Computed values

Q: What does SOGGA give for Ba4Co4Si3Ge [I4mm] (remark: doubtful: it includes the strain energy of another functional's geometry)?
A: The energy of mixing from BaCoSi and BaCoGe in the P4/nmm structure is 0.356 meV/atom.